Relaxed structures from a DFT study of Si3N4 (P31c); α-Si3N4-type structure, in shear on (0001) along [11-20]

They can include metastable forms, forms that only their symmetry keeps from distorting, and reference structures, such as a clean host or a free molecule. Many lattices were held, and may come from another functional.

The crystal (Si3N4), relaxed in RPBE with its shear strain held at 17.5% and its other strains free:
{"group": "Cc", "cell": {"a": 7.718, "b": 13.802, "c": 5.734, "beta": 99.99}, "sites": [["N", "4a", 0.0073, 0.0001, 0.4536], ["N", "4a", 0.1578, 0.1601, 0.6999], ["N", "4a", 0.1605, 0.1615, 0.2025], ["N", "4a", 0.1855, 0.4966, 0.6874], ["N", "4a", 0.2872, 0.3309, 0.9406], ["N", "4a", 0.3435, 0.3079, 0.4345], ["N", "4a", 0.3655, 0.0233, 0.4105], ["N", "4a", 0.4898, 0.1681, 0.1034], ["Si", "4a", 0.0407, 0.1251, 0.9393], ["Si", "4a", 0.1741, 0.0862, 0.4507], ["Si", "4a", 0.2048, 0.2855, 0.6548], ["Si", "4a", 0.2933, 0.458, 0.9617], ["Si", "4a", 0.3224, 0.2445, 0.1671], ["Si", "4a", 0.4674, 0.0444, 0.1509]]}

The crystal (Si3N4), relaxed in RPBE with its shear strain held at 21% and its other strains free:
{"group": "Cc", "cell": {"a": 7.68, "b": 13.86, "c": 5.759, "beta": 101.97}, "sites": [["N", "4a", 0.0098, 0.0001, 0.455], ["N", "4a", 0.1596, 0.1604, 0.7009], ["N", "4a", 0.1602, 0.1625, 0.2045], ["N", "4a", 0.1861, 0.4957, 0.6849], ["N", "4a", 0.2882, 0.3317, 0.9434], ["N", "4a", 0.3409, 0.3093, 0.4343], ["N", "4a", 0.3643, 0.023, 0.4046], ["N", "4a", 0.4872, 0.1686, 0.104], ["Si", "4a", 0.041, 0.1246, 0.938], ["Si", "4a", 0.1757, 0.0868, 0.4514], ["Si", "4a", 0.2052, 0.2857, 0.6551], ["Si", "4a", 0.2945, 0.4584, 0.9639], ["Si", "4a", 0.3212, 0.245, 0.1693], ["Si", "4a", 0.4662, 0.0452, 0.1477]]}

The crystal (Si3N4), relaxed in RPBE with its shear strain held at 24.5% and its other strains free:
{"group": "Cc", "cell": {"a": 7.637, "b": 13.922, "c": 5.791, "beta": 103.92}, "sites": [["N", "4a", 0.0125, 0.0002, 0.4561], ["N", "4a", 0.1599, 0.1634, 0.2064], ["N", "4a", 0.1618, 0.1607, 0.7016], ["N", "4a", 0.1869, 0.4947, 0.6823], ["N", "4a", 0.2889, 0.3326, 0.9469], ["N", "4a", 0.3378, 0.3111, 0.4336], ["N", "4a", 0.3628, 0.0225, 0.3985], ["N", "4a", 0.4845, 0.1692, 0.1048], ["Si", "4a", 0.0411, 0.1239, 0.9367], ["Si", "4a", 0.1775, 0.0875, 0.4522], ["Si", "4a", 0.2056, 0.2859, 0.6559], ["Si", "4a", 0.2958, 0.4589, 0.966], ["Si", "4a", 0.3198, 0.2457, 0.1718], ["Si", "4a", 0.4649, 0.0461, 0.1442]]}

The crystal (Si3N4), relaxed in RPBE with its shear strain held at 28% and its other strains free:
{"group": "Cc", "cell": {"a": 7.59, "b": 13.985, "c": 5.834, "beta": 105.84}, "sites": [["N", "4a", 0.0154, 0.0003, 0.457], ["N", "4a", 0.1597, 0.1642, 0.2078], ["N", "4a", 0.1645, 0.1611, 0.7017], ["N", "4a", 0.1878, 0.4933, 0.6799], ["N", "4a", 0.2897, 0.3335, 0.9506], ["N", "4a", 0.3342, 0.313, 0.4323], ["N", "4a", 0.3612, 0.022, 0.3927], ["N", "4a", 0.4817, 0.1699, 0.1065], ["Si", "4a", 0.0412, 0.1233, 0.9353], ["Si", "4a", 0.1796, 0.0882, 0.4528], ["Si", "4a", 0.2061, 0.2862, 0.657], ["Si", "4a", 0.2971, 0.4594, 0.9684], ["Si", "4a", 0.3183, 0.2466, 0.1744], ["Si", "4a", 0.4635, 0.047, 0.1407]]}

The crystal (Si3N4), relaxed in RPBE with its shear strain held at 31.5% and its other strains free:
{"group": "Cc", "cell": {"a": 7.539, "b": 14.04, "c": 5.896, "beta": 107.68}, "sites": [["N", "4a", 0.0185, 0.0005, 0.4575], ["N", "4a", 0.1592, 0.1646, 0.2082], ["N", "4a", 0.1687, 0.1616, 0.6998], ["N", "4a", 0.1891, 0.4912, 0.6783], ["N", "4a", 0.29, 0.3346, 0.9551], ["N", "4a", 0.3293, 0.3152, 0.4296], ["N", "4a", 0.3601, 0.0217, 0.3882], ["N", "4a", 0.479, 0.1708, 0.1089], ["Si", "4a", 0.0405, 0.1225, 0.9341], ["Si", "4a", 0.1819, 0.0891, 0.4528], ["Si", "4a", 0.207, 0.2864, 0.659], ["Si", "4a", 0.2985, 0.4602, 0.9711], ["Si", "4a", 0.3163, 0.2476, 0.177], ["Si", "4a", 0.4619, 0.048, 0.1373]]}

The crystal (Si3N4), relaxed in RPBE with its shear strain held at 38.5% and its other strains free, with forces of up to 0.10 eV/Å left:
{"group": "Cc", "cell": {"a": 7.381, "b": 14.162, "c": 6.223, "beta": 110.6}, "sites": [["N", "4a", 0.0316, 0.0052, 0.481], ["N", "4a", 0.1489, 0.167, 0.2082], ["N", "4a", 0.201, 0.4841, 0.6775], ["N", "4a", 0.2054, 0.1673, 0.6738], ["N", "4a", 0.2869, 0.3341, 0.9601], ["N", "4a", 0.3029, 0.3229, 0.4108], ["N", "4a", 0.3658, 0.0221, 0.3834], ["N", "4a", 0.4701, 0.1721, 0.1174], ["Si", "4a", 0.0171, 0.1152, 0.9614], ["Si", "4a", 0.1964, 0.0933, 0.4521], ["Si", "4a", 0.2062, 0.2872, 0.6564], ["Si", "4a", 0.2999, 0.4568, 0.9724], ["Si", "4a", 0.3068, 0.2511, 0.1763], ["Si", "4a", 0.461, 0.0491, 0.1261]]}

The crystal (Si3N4), relaxed in RPBE with its shear strain held at 36.75% and its other strains free, with forces of up to 0.10 eV/Å left:
{"group": "Cc", "cell": {"a": 7.421, "b": 14.133, "c": 6.103, "beta": 110.02}, "sites": [["N", "4a", 0.0279, 0.0031, 0.4722], ["N", "4a", 0.153, 0.1664, 0.2083], ["N", "4a", 0.1891, 0.1651, 0.6835], ["N", "4a", 0.1965, 0.4865, 0.6768], ["N", "4a", 0.2887, 0.3349, 0.9599], ["N", "4a", 0.3131, 0.3205, 0.4178], ["N", "4a", 0.3627, 0.0221, 0.384], ["N", "4a", 0.473, 0.1716, 0.1154], ["Si", "4a", 0.0279, 0.1183, 0.9479], ["Si", "4a", 0.1905, 0.0921, 0.4527], ["Si", "4a", 0.2068, 0.287, 0.6585], ["Si", "4a", 0.2998, 0.4587, 0.9724], ["Si", "4a", 0.3103, 0.25, 0.1773], ["Si", "4a", 0.4606, 0.0487, 0.1301]]}

The crystal (Si3N4), relaxed in RPBE with its shear strain held at 35.88% and its other strains free:
{"group": "Cc", "cell": {"a": 7.449, "b": 14.113, "c": 6.039, "beta": 109.74}, "sites": [["N", "4a", 0.0254, 0.002, 0.4663], ["N", "4a", 0.1554, 0.1658, 0.208], ["N", "4a", 0.1817, 0.1638, 0.6897], ["N", "4a", 0.1938, 0.4875, 0.6765], ["N", "4a", 0.2895, 0.3354, 0.96], ["N", "4a", 0.3179, 0.3193, 0.4216], ["N", "4a", 0.3612, 0.0219, 0.3846], ["N", "4a", 0.4745, 0.1717, 0.1138], ["Si", "4a", 0.0334, 0.1199, 0.9409], ["Si", "4a", 0.1877, 0.0913, 0.4526], ["Si", "4a", 0.2072, 0.2868, 0.6599], ["Si", "4a", 0.3, 0.4598, 0.9727], ["Si", "4a", 0.3119, 0.2495, 0.1786], ["Si", "4a", 0.4604, 0.0489, 0.1321]]}

The crystal (Si3N4), relaxed in RPBE with its shear strain held at 35% and its other strains free:
{"group": "Cc", "cell": {"a": 7.472, "b": 14.099, "c": 6.002, "beta": 109.36}, "sites": [["N", "4a", 0.0234, 0.0015, 0.463], ["N", "4a", 0.1568, 0.1655, 0.2082], ["N", "4a", 0.178, 0.1632, 0.6925], ["N", "4a", 0.1922, 0.4886, 0.6768], ["N", "4a", 0.2897, 0.3353, 0.9592], ["N", "4a", 0.3212, 0.3182, 0.4239], ["N", "4a", 0.3603, 0.0217, 0.3848], ["N", "4a", 0.4757, 0.1715, 0.1129], ["Si", "4a", 0.0357, 0.1207, 0.9384], ["Si", "4a", 0.1861, 0.0907, 0.4529], ["Si", "4a", 0.2074, 0.2867, 0.6601], ["Si", "4a", 0.2996, 0.4601, 0.9727], ["Si", "4a", 0.3133, 0.249, 0.1784], ["Si", "4a", 0.4606, 0.0487, 0.1333]]}
